We ran DFT (r2SCAN) on Ga replacing Zn (site 2 of 4) in Mg3AuZn8 (R3m) (Ga doping level: 3.12%) and found that its unit-cell parameter a is 5.104 Å, its lattice parameter c is 24.99 Å, its average distance from the dopant site to its 6 nearest neighbors is 2.583 Å and its change in cell volume per atom is 0.322 %.

When Ag2GeS2Se (Cmc2_1) is calculated with DFT (PBEsol), the incompressibility is 61 GPa.

When S substituting for Si (site 2 of 2) in B3Si (Imma) (1 in 8) is calculated with DFT (PBEsol), the substitution energy is -0.3 eV.

When HfTiZnGa (I-4m2) is calculated with PET-OMAD-S (machine-learned potential), the Hill shear modulus is 53.13 GPa, the isotropic Young's modulus in the Voigt–Reuss–Hill (VRH) scheme is 138.2 GPa, the C11 is 182.5 GPa, the C12 is 62.42 GPa, the C13 is 94.78 GPa and the C33 is 171.9 GPa.

When AlSiS3 (P-31m) is calculated with SevenNet-l3i5 (machine-learned potential), the C44 is 31.37 GPa, the frequency of the highest optical mode at Γ in the computed cell is 530.0 cm⁻¹, the νH is 0.238, the longitudinal sound velocity vl (polycrystalline) is 6.635 km s⁻¹, the transverse sound velocity vt of the polycrystalline aggregate is 3.889 km s⁻¹ and the θD from the mean sound velocity is 476.4 K.

We ran SevenNet-0 (machine-learned potential) on a neutral Nb vacancy in Ta2NbC3 (P-3m1) (pure-element reservoirs, 48-atom supercell) and found that its energy of formation is 3.2 eV.

We ran DFT (r2SCAN) on ZrTiAs(100) surface (I4/mmm) (7.5 Å thick layer) and found that its surface formation energy is 2.0 J/m².

We ran DFT (r2SCAN) on NaAgGa2Te4 (I-4) (remark: doubtful: the cell and its end members may not have kept one structure) and found that its ΔH_mix relative to AgGaTe2 (I-42d) and NaGaTe2 (I-42d) is 23.81 meV per atom.

We ran DFT (r2SCAN) on the (101) surface of Fe2Si (P4/mmm) (10.5 Å film) and found that its magnetization M is 1.2 μ_B/atom.

We ran PET-OMAD-S (machine-learned potential) on MgSn5Te6 (C2/m) and found that its formation energy from the elements is -0.4 eV per atom.

When the (11-20) surface of Zr2TaC2N (P3m1) (6.5 Å film) is calculated with DFT (r2SCAN), the surface formation energy is 3.1 J/m².

When Sc3S4 (I4/mmm) is calculated with TM, the electronic DOS in a window of about ±0.4 eV centered on the Fermi energy is 0.306 states/eV per atom.